Simulation summary

Within r2SCAN, YbIr3B2 [P6/mmm] is found to have a hydrostatic bulk modulus of 254 GPa.
Within r²SCAN+rVV10, Pb2TlKCl6 [No. 146] is found to have a hydrostatic bulk modulus of 11.9 GPa.
Within r2SCAN, KH3F4 [No. 167] is found to have a hydrostatic bulk modulus of 19.1 GPa.
Within r2SCAN, Ti2ZrO6 [No. 1] is found to have a hydrostatic bulk modulus of 159 GPa.
Within r²SCAN+rVV10, Rb2LiGaAs2 [Ibam] is found to have a hydrostatic bulk modulus of 25.8 GPa.
Within r2SCAN, Al10Ge2O19 [No. 36] is found to have a hydrostatic bulk modulus of 152 GPa.
Within r2SCAN, VTa4B6 [No. 65] is found to have a hydrostatic bulk modulus of 296 GPa.
Within r2SCAN, CeAsO4F [No. 62] is found to have a hydrostatic bulk modulus of 98.2 GPa.
Al3Ni2Ti [No. 123] was studied in r2SCAN, where its hydrostatic bulk modulus equals 149 GPa.
Si64Se [No. 215] was studied in r2SCAN, where its hydrostatic bulk modulus equals 93.5 GPa.
Within r2SCAN, SrSn4P6O24 [No. 148] is found to have a hydrostatic bulk modulus of 65.4 GPa.
Within r2SCAN, Al3GaN4 [No. 215] is found to have a hydrostatic bulk modulus of 207 GPa.
Ir5Ba6O16 [No. 64] was studied in r2SCAN, where its hydrostatic bulk modulus equals 95.9 GPa.
Within r²SCAN+rVV10, C16H12CuN8 [C2/c] is found to have a hydrostatic bulk modulus of 13.8 GPa.
ZrInCuS3 [No. 11] was studied in r2SCAN, where its hydrostatic bulk modulus equals 38.2 GPa.
Within r2SCAN, Ca3BO3P [No. 194] is found to have a hydrostatic bulk modulus of 69.3 GPa.